DFT results

## OH adsorbed on (111)-oriented rhodium after prior adsorption of 1.9 C₅H₅ groups per nm², simulation cell of 1.57 nm² in the surface plane
RPBE//rev-vdW-DF2 results
remark: the same calculation in rev-vdW-DF2 missed its lab check on clean surfaces; the clean surface's cell may differ in width
change in adsorption energy relative to the clean surface (positive = weaker binding): -0.02 eV